Computed values

formula; symmetry; method; plasma frequency [eV]; rms Fermi velocity [×10⁵ m/s]; resistivity times mean free path [×10⁻¹⁶ Ω m²]; lowest plasma frequency [eV]; highest plasma frequency [eV]; resistivity times mean free path along best axis [×10⁻¹⁶ Ω m²]
BiW4O12; Fmmm, orthorhombic; r²SCAN+U; 2.88; 6.18; 39.2; 2.23; 3.85; 23.3
Ba2Sr7Ca2; C2/m, monoclinic; r2SCAN; 0.81; 1.60; 131; 0.51; 1.04; 86.7
LaO; Fddd, orthorhombic; r²SCAN+rVV10; 0.32; 1.42; 770; 0.26; 0.39; 540
LaYGaGe; Amm2; r2SCAN; 2.38; 3.53; 33.4; 1.13; 3.75; 14.2
YMn3Ni2; Amm2, orthorhombic; r2SCAN; 2.63; 2.65; 21.1; 2.17; 3.18; 14.9
Sr8Ag2Ge; Cm; r2SCAN; 0.69; 1.35; 155; 0.54; 0.84; 114
Sr8PdZn2; C2/m, monoclinic; r²SCAN+rVV10; 1.35; 1.99; 58.2; 1.25; 1.47; 51.1
LaScC; Pmmn, orthorhombic; r²SCAN+rVV10; 1.53; 1.72; 39.6; 1.00; 1.87; 27.8
Ti3Te4; C2/m; r2SCAN; 1.27; 1.57; 53.5; 0.75; 1.68; 35.2
Sc4RuAg; P4/mmm, tetragonal; r2SCAN; 2.92; 3.13; 19.9; 2.27; 3.20; 17.1
LaB; Cmcm, orthorhombic; r²SCAN+rVV10; 4.52; 4.94; 13.0; 1.97; 6.62; 6.54
La3AuO; Cmcm, orthorhombic; r²SCAN+rVV10; 1.89; 2.46; 37.1; 1.59; 2.28; 25.4
Ba2CuGa; Cm, monoclinic; r²SCAN+rVV10; 2.29; 3.57; 40.3; 1.05; 2.82; 26.8
Sr8MgAl2; Immm, orthorhombic; r2SCAN; 1.72; 3.28; 57.5; 1.55; 1.82; 54.8
SrCa2Al2; C2/m, monoclinic; r2SCAN; 2.05; 2.88; 36.5; 1.90; 2.23; 31.9
Ba2Ni2Zn; C2/m; r²SCAN+rVV10; 2.96; 3.39; 20.9; 1.60; 3.48; 15.9